When a freestanding (100)-oriented ZrO₂ thin film 6 cation layers thick, cut from the ferroelectric orthorhombic Pca2_1 phase (polar direction c, strained +3% along both in-plane directions, no surface passivation) is calculated with r2SCAN+rVV10 (remark: the same calculation in HSE06 missed its lab check; it may have no barrier to the lower form; only metastable; the k-mesh can miss a band edge), the ionization energy from the bulk VBM at the surface with the higher vacuum level is 7.54 eV and the E_vac − E_VBM(bulk) on the side with the lower vacuum level is 7.39 eV.